Computed values

the gas-phase RuF5 + AlH(CH3)2 ligand-exchange product complex before dissociation into RuHF4 and Al(CH3)2F (total spin 3/2) was studied in ωB97X-D3(BJ) (ωB97X-V for some structures), where its entropy change from the isolated reactants at 298 K and 1 bar equals -139.5 J/(mol K).